Computed values

Calculations on the B3C4Tm4(110) surface in P-1 with r2SCAN meta-GGA yield an electron work function of 3.08 eV. Calculations on NbCrC2 in R-3m with DFT (PBEsol) yield a largest local moment of 1.22 μ_B, a μ_0M_s of 0.00 T, a spin polarization ratio at the Fermi energy (absolute value) of 0.00 % and an energy advantage of parallel spin alignment over the best alternative arrangement of -10 meV per magnetic atom. Calculations on InAlN2 in Pca21 with r2SCAN meta-GGA yield an E_f of -0.84 eV/atom. Calculations on BiO6Rh2 in Pnnm with r2SCAN meta-GGA yield a net magnetic moment μ of 0.11 μ_B/atom. With r2SCAN meta-GGA, we obtain for Sc6Ni12Cu6Ga14Ge in Pmm2 a volumetric mass density of 7.47 g/cm³, an E_compound − E_competing phases of 28 meV/atom, an atomisation energy per atom of 4.26 eV/atom and a D(E_F) of 0.51 per eV per atom. With r2SCAN+rVV10, we obtain for ClI2Sb in P2_1 a bulk elastic modulus of 9 GPa. Calculations on the La2MoO6(10-12) surface in P-3m1 with r2SCAN meta-GGA (remark: perhaps lowered by a distortion) yield a surface energy per unit area of 0.75 J/m^2. Calculations on the norbergite-type BFe3O6(101) surface with r2SCAN+U yield a surface energy per unit area of 1.27 J/m^2. Calculations on AgNbO4Sr in Cmme with r2SCAN meta-GGA yield a calculated minimum direct band gap of 1.34 eV. Calculations on CrNb5O6 in P4/mmm with DFT (PBEsol) yield an E_f of -2.01 eV/atom. Calculations on CuMgZn3 in P3 with r2SCAN meta-GGA yield an E_f of -0.09 eV/atom. With r2SCAN meta-GGA, we obtain for S4TiV3 in P-3m1 a bulk elastic modulus of 97 GPa. With r2SCAN+rVV10, we obtain for La2S6TiW in P2_1 an average volume per atom of 20.5 Å³ per atom. Calculations on Ni4Pd5Cu in P4/mmm with r2SCAN meta-GGA yield a modulus of rigidity (G) of 67 GPa and an elastic modulus of 180 GPa. Calculations on Ca2FFeMnNb2O11Sr2 in Cc with r2SCAN meta-GGA yield an E_f of -2.94 eV/atom. Calculations on F6Mg2Sn in P-31m with r2SCAN meta-GGA yield a modulus of rigidity (G) of 29 GPa and an elastic modulus of 77 GPa. With r2SCAN meta-GGA, we obtain for the (10-10) surface of Zn2Ti3O8 in P3 (remark: perhaps lowered by a distortion) a surface energy per unit area of 0.76 J/m^2. Calculations on CrMn6O7 in C2/m with r2SCAN+U yield a bulk elastic modulus of 153 GPa. Calculations on BiGaSeZn in P3m1 with r2SCAN+D4 yield a net magnetic moment μ of 0.00 μ_B/atom. Calculations on Cs2PbZn in Cmcm with r2SCAN meta-GGA yield a calculated bandgap of 0.68 eV. Calculations on Ga2MoO5 in P-1 with r2SCAN meta-GGA yield an average volume per atom of 11.3 Å³ per atom. Calculations on CuFeLi2O9Rh4 in P-6m2 with r2SCAN+U yield a net magnetisation per magnetic atom with non-collinear spins allowed of 0.00 μ_B. With r2SCAN with spin-orbit coupling, self-consistent, we obtain for Fe3Pd4W in I4/mmm a magnetic anisotropy constant K (r²SCAN, self-consistent) of -1.09 MJ/m³ and a magnetocrystalline anisotropy energy (MAE) per magnetic atom from self-consistent r²SCAN calculations of -0.254 meV. Calculations on Na2HfS3 in C2/m with r2SCAN meta-GGA yield an average volume per atom of 20.7 Å³ per atom. Calculations on CCo2Cr3Si in Fd-3m with DFT (PBEsol) yield a modulus of rigidity (G) of 151 GPa and an elastic modulus of 384 GPa. Calculations on the (111) surface of Ca3Fe4Sn13 in Pm-3n with r2SCAN meta-GGA yield a surface energy per unit area of 0.74 J/m^2. With HSE06 hybrid DFT, we obtain for B9BeH3O16 in P1 a calculated minimum direct band gap of 9.54 eV. Calculations on CrLiMg6O14V6 in R-3 with r2SCAN+U yield a net magnetic moment μ of 0.00 μ_B/atom. With BEEF-vdW, we obtain for mackinawite (ferrous sulfide) in P4/nmm a largest local moment of 2.04 μ_B, a μ_0M_s of 0.00 T, a spin polarization ratio at the Fermi energy (absolute value) of 0.00 % and an energy advantage of parallel spin alignment over the best alternative arrangement of -57 meV per magnetic atom. Experiment gives FeS (hexagonal) an ordered moment of 4 μB (for Fe, neutron diffraction). With r2SCAN meta-GGA, we obtain for Au3C3La in P-1 a volumetric mass density of 10.82 g/cm³, an E_compound − E_competing phases of 102 meV/atom, an atomisation energy per atom of 5.63 eV/atom and a D(E_F) of 0.23 per eV per atom. With r2SCAN+rVV10, we obtain for Co2RuSb4 in Pc an E_f of -0.08 eV/atom. With r2SCAN meta-GGA, we obtain for Fe3GeSn6 in C2/m a net magnetic moment μ of 0.22 μ_B/atom.